Calculations on SnO2 (P42/mnm) with F on 2.08% of the O sites (1.1×10²¹ cm⁻³) (periodic array of neutral dopants, at the undoped r2SCAN lattice, no spin-orbit coupling) with TASK on r2SCAN geometries (remark: the same calculation in HSE06 missed its lab check) yield a rise of the absorption edge (undoped host with as many electrons in rigid bands) of 1.405 eV, an optical effective mass (undoped host with as many electrons in rigid bands) of 0.414 m_e and a unscreened plasma energy (undoped host with as many electrons in rigid bands) of 1.96 eV.